copper gold sulfide (CuAu₃S₂) [C2/c, No. 15] by DD-r2SCANH with spin-orbit coupling -> smallest vertical gap relative to the band gap Eg, both from DD-r2SCANH 0.10 eV
CsAgCl2 [Cmcm] by DD-r2SCANH with spin-orbit coupling -> smallest vertical gap relative to the band gap Eg, both from DD-r2SCANH 0.44 eV
low carnegieite (NaAlSiO₄) by DD-r2SCANH -> smallest vertical gap relative to the band gap Eg, both from DD-r2SCANH 0.00 eV
HBO2 [P212121] by DD-r2SCANH -> smallest vertical gap relative to the band gap Eg, both from DD-r2SCANH 0.00 eV
vacancy-ordered double perovskite cesium palladium(IV) bromide [Fm3̄m, No. 225] by DD-r2SCANH with spin-orbit coupling -> smallest vertical gap relative to the band gap Eg, both from DD-r2SCANH 0.10 eV
silver tetrachloropalladate(II) [C2/m, No. 12] by DD-r2SCANH with spin-orbit coupling -> smallest vertical gap relative to the band gap Eg, both from DD-r2SCANH 0.47 eV
β-barium metaborate by DD-r2SCANH with spin-orbit coupling -> smallest vertical gap relative to the band gap Eg, both from DD-r2SCANH 0.07 eV
rubidium sodium copper sulfide (RbNaCu₆S₄) [P3̄m1, No. 164] by DD-r2SCANH with spin-orbit coupling -> smallest vertical gap relative to the band gap Eg, both from DD-r2SCANH 0.00 eV
anhydrous magnesium sulfate [P3₁21, No. 152] by DD-r2SCANH -> smallest vertical gap relative to the band gap Eg, both from DD-r2SCANH 0.05 eV
calcium tetrahydroborate [P3₁21, No. 152] by DD-r2SCANH -> smallest vertical gap relative to the band gap Eg, both from DD-r2SCANH 0.03 eV
lead gallium tantalum oxide (PbGaTaO₆) [P312, No. 149] by DD-r2SCANH with spin-orbit coupling -> smallest vertical gap relative to the band gap Eg, both from DD-r2SCANH 0.05 eV
Sr₂BC₂N₂(CN) [P1, No. 1] by DD-r2SCANH with spin-orbit coupling -> smallest vertical gap relative to the band gap Eg, both from DD-r2SCANH 0.24 eV
norsethite barium magnesium carbonate [R3̄c, No. 167] by DD-r2SCANH with spin-orbit coupling -> smallest vertical gap relative to the band gap Eg, both from DD-r2SCANH 0.00 eV
Mg4TiSi3O12 [P1] by DD-r2SCANH -> smallest vertical gap relative to the band gap Eg, both from DD-r2SCANH 0.06 eV
La₂PoI₄ [C2/m, No. 12] by DD-r2SCANH with spin-orbit coupling -> smallest vertical gap relative to the band gap Eg, both from DD-r2SCANH 0.19 eV
sodium copper carbide (Na₃CuC₄) [R3m, No. 160] by DD-r2SCANH with spin-orbit coupling -> smallest vertical gap relative to the band gap Eg, both from DD-r2SCANH 0.17 eV
LaAgOSe [P4/nmm, No. 129] by DD-r2SCANH with spin-orbit coupling -> smallest vertical gap relative to the band gap Eg, both from DD-r2SCANH 0.00 eV
dilithium carbonate [P3₁21, No. 152] by DD-r2SCANH -> smallest vertical gap relative to the band gap Eg, both from DD-r2SCANH 0.17 eV
lithium copper titanium bromide (LiCuTiBr₆) [P1, No. 1] by DD-r2SCANH with spin-orbit coupling -> smallest vertical gap relative to the band gap Eg, both from DD-r2SCANH 0.13 eV
Sr₂LuSbO₆ [C2/m, No. 12] by DD-r2SCANH with spin-orbit coupling -> smallest vertical gap relative to the band gap Eg, both from DD-r2SCANH 0.16 eV
silver copper gold sulfide (Ag₃Cu₂Au₃S₄) [R3̄m, No. 166] by DD-r2SCANH with spin-orbit coupling -> smallest vertical gap relative to the band gap Eg, both from DD-r2SCANH 0.04 eV
La₂CdS₂I₄ [R3̄m, No. 166] by DD-r2SCANH with spin-orbit coupling -> smallest vertical gap relative to the band gap Eg, both from DD-r2SCANH 0.00 eV
Ac₂TeI₄ [C2/m, No. 12] by DD-r2SCANH with spin-orbit coupling -> smallest vertical gap relative to the band gap Eg, both from DD-r2SCANH 0.22 eV
NaCuS [P4/nmm] by DD-r2SCANH with spin-orbit coupling -> smallest vertical gap relative to the band gap Eg, both from DD-r2SCANH 0.00 eV